Computed values

formula; space group; system; theory; remark; result
AlGa4P3As2; R3m; -; DFT-PBEsol; without LO-TO splitting; highest-frequency Γ mode without LO–TO splitting 439 cm^-1
SnIn2CdAs4; I-42m; -; vdW-DF3-opt2; -; formation enthalpy -0.2 eV per atom
In2AsSb; Pmm2; -; DFT-PBEsol; -; "wavenumber of the lowest-lying optical phonon at the Brillouin zone centre (negative if imaginary) 32.98 cm^-1; average κL at 300 K 8.022 W/m·K; lattice thermal conductivity (κxx + κyy + κzz)/3 at 300 K with one isotope per element 8.041 W/m·K"
dehydroxylated pyrophyllite (Al2Si4O11); P-1; -1.5% [010] uniaxial strain; HSE06+D3(BJ); -; calculated electronic band gap 6.2 eV
Hg2Cd4S4TeSe; P1; (001) plane strained biaxially by +3%; DFT-r2SCAN; -; wavenumber of the lowest-lying optical phonon at the Brillouin zone centre (negative if imaginary) 24.80 cm^-1
ZrHfGe; P4/nmm; -; MACE-MPA-0 (machine-learned potential); -; wavenumber of the lowest-lying optical phonon at the Brillouin zone centre (negative if imaginary) 79.74 cm^-1
Sr2MgAlIn2; Cm; +2.25% uniaxial strain along [010]; DFT-r2SCAN; -; wavenumber of the lowest-lying optical phonon at the Brillouin zone centre (negative if imaginary) 65.54 cm^-1
MgCa4La; P4/mmm; -; DFT-r2SCAN; -; "volumetric mass density 2.322 g/cm³; mean nearest-neighbour (NN) spacing 3.619 Å; a-axis lattice constant 3.808 Å; c-axis length 15.96 Å; average of the 12 shortest interatomic distances from the La site 3.899 Å"